At the r2SCAN+rVV10 on r2SCAN geometries level, an added Ir atom in a-La2Hf2O7 (E_F = E_g/2 above the VBM) (remark: not checked against measurements; a learned potential made the glass) shows a stable charge state q of 1 e.
At the HSE06 on r2SCAN geometries level, substitutional B on the Ga site at the Ga-core 90° Shockley partial in GaAs [F-43m, #216] (Burgers vector 1/6⟨112⟩, line along ⟨110⟩, glide plane (111), core structure: glide set, with the double-period reconstruction, one defect per 16.0 Å of line) (remark: not checked against measurements) shows an equilibrium charge state q at the dislocation core for E_F = E_VBM + E_g/2 of 0.00 e and a most stable charge state in the bulk with the Fermi level at mid-gap of 0.00 e.